PBEsol predicts that SrHfO₃ (perovskite, 8 f.u.) with 1 Al-for-Hf and 1 Ta-for-Hf substitutions (lowest arrangement found, stress-free, space group P-1, pseudocubic axes a ≤ b ≤ c, single domain at 0 K and fixed strain) (remark: the same calculation in r2SCAN+rVV10 missed its lab check) has an average static dielectric constant of 38.6, an a-axis static dielectric constant of 36.3, a zero-frequency dielectric constant for E ∥ b of 39.0 and a zero-frequency relative permittivity for E ∥ c of 40.6.

r2SCAN gives a substitutional chlorine impurity (Cl_O) in amorphous In-Ga-Zn-O of composition In:Ga:Zn = 3:2:1 (at an O site originally bonded to Zn at 2.01 Å, In at 2.04 Å, In at 2.10 Å, Fermi level at the conduction band minimum, against ½Cl2 and ½O2) (remark: a learned potential made the glass; not checked against measurements; one site in one model) an E^f (q = +1) of 0.71 eV.

r2SCAN predicts that As on C's site in C in Fd-3m (in its lowest form at each charge) (remark: one charge would lose its carrier to a band) has a (+/0) donor level above the valence band of 4.42 eV, a pressure coefficient of the energy separation from the VBM up to the (+1/0) level of 5 meV/GPa and a d[EC − ε(+1/0)]/dP of 0 meV/GPa.

r2SCAN gives an O atom (bonded to 2 In and 1 Ga at 1.85 to 2.20 Å) in InGaZnO₄ quenched into the amorphous state at 3 K ps⁻¹ (defect-free, quenched sample 4) (remark: such values missed their lab check; a learned potential made the glass) a C_Q(¹⁷O) of 5.29 MHz and an EFG asymmetry parameter η of 0.03.

ωB97M(2)//PBE0-D3(BJ) gives the gas-phase reaction Pt(iPr-amd)2 + H2O → Pt(OH)(iPr-amd) + HiPr-amd (iPr-amd: N,N'-diisopropylacetamidinato) (remark: not checked against measurements) an enthalpy change of the reaction at 298 K of 140.3 kJ/mol.

PBEsol gives Hf₀.₅Zr₀.₅O₂:Dy (18.8 cat%) in the monoclinic P21/c phase with compensating V_O on 4.69% of sites (stress-free, one quasi-random Hf13Zr13Dy6O61 cell) (remark: not checked against measurements; the polar phase is strongly distorted; a more distorted form of the stress-free polar phase is lower) a total energy relative to the ferroelectric orthorhombic phase (Pca21) of -21.5 meV per formula unit.

PBEsol gives wurtzite GaN with Nd on 16.7% of the cation sites (stress-free, one quasi-random Ga40Nd8N48 cell, uniform polarization reversal through the layered hexagonal structure) (remark: the same calculation in r2SCAN+rVV10 missed its lab check; real films switch at far lower fields) a homogeneous-switching coercive field from the path's steepest slope, forward of 29.8 MV/cm and an intrinsic coercive field from the maximum slope of the switching path, backward of 29.4 MV/cm.

B2GP-PLYP-D3(BJ)//ωB97X-D3(BJ) predicts that cleavage of the Ta(O)H–H bond in gas-phase Ta(O)H₂ (remark: not checked against measurements; a ground state's spin is unsure) has a ΔE_diss(0 K) of 3.24 eV.

PBEsol gives polar orthorhombic (Pca21) HfO₂ with In on 6.25% of the cation sites and Nb on 6.25% of the cation sites (stress-free, one quasi-random Hf28In2Nb2O64 cell) (remark: not checked against measurements) a lattice constant a of 5.232 Å, a cell parameter b of 5.014 Å and a lattice constant c of 5.045 Å.

rev-vdW-DF2//r²SCAN+rVV10 gives MoCl5 adsorbed on a full inhibitor layer of benzenethiol (bound by PhSH + NH2* → C6H5S* + NH3; 3.4 per nm²) on NH₂/NH-terminated amorphous Si₃N₄ (4.3 NH₂/nm², 4.3 NH/nm²) (1.16 nm² cell) (remark: not checked against measurements; one patch of a glass that a learned potential made; the slab has a lower form) a molecular adsorption energy (negative if bound) of -0.54 eV.

RPA+rSE@PBEsol//r²SCAN+rVV10 predicts that pyridine adsorbed on dried amorphous SiO2, with strained, exposed Si and 1.4 free OH per nm² (coverage 0.69 per nm², intact) (remark: the same calculation in CCSD(T)-corrected RPA+rSE missed its lab check; one small patch, and a learned potential made the glass; the surface is metastable, as it has a lower form) has an adsorption energy E_ads (negative = exothermic) of -1.86 eV.

r²SCAN+rVV10 predicts that the 180-degree domain wall lying in (010) in ferroelectric Pca21 HfO₂ (with the tetragonal pattern reversed and the polar layers shifted by half a cell, at -2% biaxial strain across the polar axis) (remark: not checked against measurements) has a calculated bandgap (of a single domain, on the supercell's k-mesh) of 4.97 eV, a calculated bandgap (with the walls, on the supercell's k-mesh) of 4.15 eV, a VBM position relative to the single-domain VBM of 0.54 eV and a change in conduction band minimum from the single-domain value of -0.28 eV.

r²SCAN+rVV10 gives the reaction Ga* + 3 F* + SiCl4(g) → Ga vacancy + GaF2Cl(g) + SiFCl3(g) at a top Ga atom (originally bonded to 5 F) on amorphous GaF3 (1.39 nm² cell) (remark: this method missed its lab check on which materials etch; one site of one small amorphous model) an overall reaction energy per removed atom of 2.14 eV.

r²SCAN-D4//ωB97X-D3(BJ) predicts that the gas-phase dissociative ionization e⁻ + SiH3(NsBu2) → SiH3 + NsBu2⁺ (rearranged) + 2 e⁻ (remark: not checked against measurements) has a thermochemical onset at 0 K of 7.96 eV.

r²SCAN+rVV10 gives an adatom of Cr on free-standing monolayer 2H-MoSe2 (remark: such values missed their lab check) a (+/0) donor level above the valence band of 0.88 eV, a (+/0) donor level below the conduction band of 0.69 eV and a Fermi-level position of the +1/0 charge-state transition, with the vacuum level as zero of -4.70 eV.

RPBE on rescaled r²SCAN geometries predicts that an unsupported nanowire of diameter 0.57 nm with its axis along [110], made of cubic IrAl in No. 221 (8 atoms per repeat, as Al4Ir4) (remark: this method missed its lab check on elements' work functions; counted from a Fermi level inside its gap) has an electron work function of 4.48 eV.